Simulation summary

Q: What does r2SCAN give for the (10-11) trigonal Zr6ON surface (space group P-31c, no. 163)?
A: The WF is 3.08 eV.